Simulation summary

| Formula | System | Theory | Shortest Sc-Al distance (adsorbate Sc, surface Al) [Å] | Minimum Sc(ads)-Sc(surf) bond distance [Å] | Shortest C-Sc distance (adsorbate C, surface Sc) [Å] | max. Sc-C bond length (adsorbate) [Å] | Longest intra-adsorbate C-C bond length [Å] |
|---|---|---|---|---|---|---|---|
| ScCp adsorbed on Al/Sc-terminated Al3Sc(111) precovered with 6.9 Sc per nm² | 1.16 nm² surface supercell | rev-vdW-DF2 | 2.78 | 3.29 | 2.75 | 2.50 | 1.43 |